First-principles data

With PET-OMAD-S (machine-learned potential), we obtain for a (110)-oriented surface of SrY3In2 (Pmc21) (9.3 Å thick film) a γ_surf of 0.98 J m⁻². Calculations on the (11-20) surface of CuGePSe (R3m) (5.8 Å film) with DFT (PBEsol) yield a γ_surf of 0.61 J m⁻². Calculations on a (100)-oriented surface of Sr4CaS5 (I4/mmm) (6.3 Å thick film) with HSE06 hybrid DFT yield a γ_surf of 0.94 J m⁻². Calculations on a (100)-oriented surface of InAl4Sb5 (I-4) (19.7 Å thick film) with HSE06 hybrid DFT (remark: doubtful: it includes the strain energy of another functional's geometry) yield a γ_surf of 0.95 J m⁻². With TM, we obtain for the (010) surface of PdNiTe (Pnma) (9.4 Å film) (remark: doubtful: it includes the strain energy of another functional's geometry) a γ_surf of 1.17 J m⁻². Calculations on a (11-20)-oriented surface of Sc4C2SSe (P-6m2) (3.4 Å thick film) with r2SCAN meta-GGA yield a γ_surf of 1.22 J m⁻². Calculations on a (11-20)-oriented surface of Hf3N (R-3c) (11.0 Å thick film) with WC (remark: doubtful: it includes the strain energy of another functional's geometry) yield a γ_surf of 2.73 J m⁻². With optB88-vdW, we obtain for a (101)-oriented surface of Zr2Sn (I4/mcm) (10.9 Å thick film) (remark: doubtful: it includes the strain energy of another functional's geometry) a γ_surf of 1.57 J m⁻².